Within HSE, La2MoO4(Te2O5)(TeO3) (space group Pnma) is found to have a calculated Eg of 4.3 eV.
Dy5Pd2In (space group P212121) was studied in r²SCAN, where its ρ_calc equals 9.16 g/cm3, its formation energy with respect to competing phases equals 57 meV atom⁻¹ and its electronic DOS g(EF) equals 0.85 per eV per atom.